With rev-vdW-DF2, we obtain for CH<sub>2</sub> adsorbed on the N-terminated (10-11) surface of ε-TaN a d<sub>min</sub>(C–Ta), adsorbate C to surface Ta of 2.14 angstrom, a d<sub>min</sub>(H–Ta), adsorbate H to surface Ta of 2.06 angstrom and a maximum C-H bond length within the adsorbate of 1.16 angstrom.